Formula; Symmetry; Functional; Remark; Energy of mixing from MgNi2O4 and ZnNi2O4 in the I41/a structure [meV/atom]
ordered Mg0.5Zn0.5Ni2O4; I-4; PBEsol; doubtful: the cell and its end members may not have kept one structure; -0.809